First-principles data

Formula, Symmetry, System, Theory, Remark, Calculated electronic band gap [eV], measured
ClNa₂O₆Sc, No. 148, -, evGW0@r²SCAN, -, 4.2, -
Sc3CoPd2, P4/mmm, -, HSE, -, 0.0, -
Cu₂Ga₂STe₃, No. 5, "+2% (001) biaxial strain, out-of-plane dimension fixed", DSH+SOC, -, 1.4, -
Au4Al3, I4/mmm, +5.4% shear strain between [110] and [001], HISS, -, 0.0, -
AcLaSe₄Tl₂, No. 10, -, SG4, -, 1.5, -
Ba₂LuO₆V, No. 225, same cell size and shape as Ba₂ScVO₆, DSH, -, 3.8, -
Pt₄S₃Se₅, No. 156, +1% biaxial strain parallel to (0001), DFT-LDA, -, 0.0, -
CdCu₄S₄Se, No. 160, -, HSE, -, 0.0, -
F₆PdSr, No. 166, -, GGA-PBEsol, -, 2.0, -
FeSi2, P4/mmm, "+2% uniaxial strain along [001], other dimensions held", HSEsol, -, 0.0, "unstrained FeSi2 (β, Cmce): band gap 0.85 eV (direct)"
AlY₃, No. 221, -, HSE, -, 0.0, -
AgSc2AsSe2, I-4m2, on the lattice of AgGa2AsSe2, vdW-DF-C09, -, 0.7, -
MgTaN2, R-3m, -, HSEsol+SOC, -, 0.0, -
S₃SbY₄, No. 139, -, HSE, -, 0.0, -
HgTlAlSeTe3, P1, -, r²SCAN+D3(BJ)-ATM, -, 0.6, -
CCo₂ScSi, No. 42, -, HSE, -, 0.0, -
Hg₂I₂Sb, No. 2, -, vdW-DF3-opt1, -, 1.1, -
Cd₄MgS₅, No. 82, -, HSE, -, 2.5, -
AuC₂Hf₄Si, No. 187, same cell size and shape as Ta₄AuSiC₂, DFT-LDA, -, 0.0, -
CSn, No. 136, -, SCAN, -, 1.1, -
Y4Sb2S3, P-3m1, on the lattice of Bi4Sb2S3, r²SCAN+D3(BJ), doubtful: the gap is so narrow that the bands may be crossed or inverted, 0.1, -
CdCs₂S₂, No. 72, "+1.6% (010) biaxial strain, out-of-plane dimension fixed", r²SCAN50, -, 5.6, -
As₂Ca₂Sr, No. 164, same cell size and shape as SrCa₂P₂, HSE, -, 2.2, -
LiO₂Sr, No. 123, same cell size and shape as SrAgO₂, r²SCAN-L, -, 0.0, -
L10 IrTa, -, -, HSE12, -, 0.0, -
AgCuIn2Te4, I-4, -, PBEsol+D3, -, 0.1, -
LuNaO₂, No. 194, uniaxial strain ε = -2% along [11̄00], r²SCAN, -, 4.1, -
BaBi₂O₆, No. 162, -, RS-DDH, -, 3.3, optical gap 2.6 eV (diffuse reflectance)
CuPdSr₂, No. 160, -2% biaxial strain parallel to (112̄0), r²SCAN, -, 0.0, -
CaH₂, No. 225, -, HSE12, -, 1.4, -
Bi₂La₃Te, No. 71, -, r²SCAN, -, 0.0, -
21R-CSi, -, -, optB86b-vdW, -, 1.9, "band gap 2.86 eV (21R, exciton energy gap, at 4.2 or 6 K)"